Calculated properties

compound, space group, case, theory, remark, result
H3PO4-induced Al–O bond scission in Al(OH)2(H2O)-OSi(OH)3 (a cluster representing aluminum silicate) in water, -, "3 further explicit waters, etchant at 1 mol/L, a path on which the metal first binds the new group", ωB97M-V/SMD//B3LYP-D4, "this method missed its lab check; the change with temperature is unreliable; the metal has fewer neighbors than in many solids, so may react far more easily than its film; the metal may hold too few waters; ωB97M-V's barriers on metals are below measured ones; forms with a further bridge, which can be much lower, were left out", activation free energy at 80 °C (largest rise from the reactants or any earlier minimum) 42.9 kJ/mol; lg(k/s⁻¹) per bond from Eyring theory at 80 °C and c(etchant) = 1 mol/L 6.5; activation free energy at 160 °C (largest rise from the reactants or any earlier minimum) 44.7 kJ/mol; lg(k/s⁻¹) per bond from Eyring theory at 160 °C and c(etchant) = 1 mol/L 7.6
gaseous MeCN, -, name: acetonitrile, ωB97M-V without VV10//ωB97X-D3(BJ), -, permanent electric dipole moment 4.03 D; mean electronic polarisability at zero frequency 4.40 Å^3
bulk solid phase of InF3, R-3c, etch reaction InF3(s) + 3 HCl(g) → InCl3(g) + 3 HF(g), rev-vdW-DF2//r2SCAN+rVV10, only r2SCAN+rVV10 has a lab check's verdict, overall reaction energy per removed atom 1.17 eV
56-degree asymmetric boundary joining the (1 0 2) and (-4 3 -2) faces of two MnP-type NiSi grains, -, -, r²SCAN, a lower structure may exist, "excess volume per area, ΔV/A 0.15 Å; min. Si-Si interatomic distance, d_min 2.47 Å; minimum Si–Ni separation 2.18 Å; min. Ni-Ni interatomic distance, d_min 2.33 Å"
"BPSG (Si28B6P4O75 model, Si:B:P = 14:3:2)", -, "reaction B-O + HF → B-F + H-O of one molecule with one B-O bond, at one 1.37 Å bond picked for a low transition state, with the attacked B bonded to 3 O, and the leaving O to 1 B and 1 Si at an angle of 127° to the bond", r2SCAN on r2SCAN+rVV10 geometries, "barely checked against measurements; the glass is a bond-switching model; probably about 0.2 eV too low, to judge by coupled cluster on molecules", relative TS energy ΔETS (w.r.t. the gas-phase reactant and guest-free glass) 0.66 eV; barrier height from the molecule's lowest-energy configuration adjacent to the bond 0.99 eV
the reaction CH3C(O)CC(CH3)O* → CH3CCC(CH3)O* + O* on Ru/Si-terminated CsCl-type RuSi(110), -, -, harmonic transition-state theory on optB88-vdW//rev-vdW-DF2, the same calculation in rev-vdW-DF2 missed its lab check on barriers, log10 of the forward rate coefficient in s⁻¹ at 200 °C 0.5; log10 of the forward rate coefficient in s⁻¹ at 300 °C 2.5; log10 of the forward rate coefficient in s⁻¹ at 400 °C 4.0; log10 of the backward rate constant in site⁻¹ s⁻¹ at 300 °C and unit coverages 2.7
a-Si3N4 slab terminated by NH2 (4.3 nm⁻²) and NH (4.3 nm⁻²), -, "reaction N-H* + MoO2Cl2 → N-MoO2Cl* + HCl at a full inhibitor layer of benzenethiol (bound by PhSH + NH2* → C6H5S* + NH3; 3.4 per nm²), 1.16 nm² cell, gas at 10 Pa", transition-state theory on rev-vdW-DF2//r2SCAN+rVV10, not checked against measurements; its edge-sharing tetrahedra may be unusually reactive; one patch of a glass that a learned potential made; the slab has a lower form; with estimated vibrations, "Arrhenius activation energy referenced to the adsorbed state at 400 °C 1.34 eV; log10 k_fwd (k_fwd in s⁻¹, adsorbed reactant) at 400 °C 3.2; log10 kr (reverse reaction, kr in s⁻¹) at 400 °C 9.7; log10 of the reaction probability at 400 °C -11.4"
clean ruthenium (0001) surface, -, "reaction Ru(chd)(CO)3 → Ru(chd)(CO)2* + CO* (Ru(chd)(CO)3 = tricarbonyl(1,3-cyclohexadiene)ruthenium) at a full inhibitor layer of pyridine (bound by pyridine → pyridine*; 2.5 per nm²), less one molecule per cell,, 1.57 nm² cell", rev-vdW-DF2//r2SCAN+rVV10, not checked against measurements; other bonds change too, "final-state energy with products adsorbed, relative to reactants at infinite separation -3.92 eV"
aqueous-phase attack of the OH⁻ ion that cleaves the Si–N bond of Si(NH2)(OH)2-NHSiH3 (a cluster representing silicon nitride), -, "3 further explicit waters, etchant at 1 mol/L, associative path", ωB97M-V/SMD//B3LYP-D4, this method missed its lab check, "Eel(INT3, adduct) − Eel(separated reactants) -79.8 kJ/mol; electronic energy of the 4th TS (H is transferred) minus the sum of the electronic energies of the isolated reactants -36.1 kJ/mol; electronic energy change from the separate reactants to the fourth intermediate (adduct) -44.5 kJ/mol; electronic energy of the fifth transition state relative to the separated reactants (Si-N breaks and H transfer) -42.7 kJ/mol; electronic energy of the exit-channel complex relative to the separated-reactant asymptote -102.6 kJ/mol"
Ga dangling bond with two As and one O back-bond near the Al2O3/Ga-terminated GaAs(001) interface, -, "0.5 Å into the GaAs from interface 2, the lower cation-terminated (001) face of GaAs against Al2O3, total charge 0, reaction: Ga• + HF → Ga-F + H", r2SCAN + harmonic transition-state theory, "one path at one site in one model; the released atom ends up bonded, not free; only H's modes are counted; no tunnelling; not checked against measurements", "kinetic isotope effect on the reverse rate constant, kH/kD, at 125 °C 1.8; kinetic isotope effect on the reverse rate constant, kH/kD, at 400 °C 1.6"
amorphous Al2O3 with 7.2 OH per nm², -, "reaction Mo(CO)6 → Mo(CO)5* + CO at a full inhibitor layer of butyl(dimethylamino)dimethylsilane (bound by SiMe2(nBu)(NMe2) + H* → SiC6H15* + C2H7N; 2.7 per nm²), less one molecule per cell,, 1.11 nm² cell, gas at 10 Pa", transition-state theory on rev-vdW-DF2//r2SCAN+rVV10, not checked against measurements; one patch of a glass that a learned potential made; the reference layer relaxed to a lower form; the slab has a lower form; with estimated vibrations, "log10(net TOF / s⁻¹) at 150 °C, without competing reactions -18.7; log10(net TOF / s⁻¹) at 250 °C, without competing reactions -15.2; log10(net TOF / s⁻¹) at 350 °C, without competing reactions -12.8"
copper (Cu), Fm-3m, "substitutional Cl-S pair (both on Cu sites), 108-site supercell", r²SCAN, "the two sharing one site, which wasn't tried, may be lower", Cl–S separation in the most stable configuration found 3.03 Å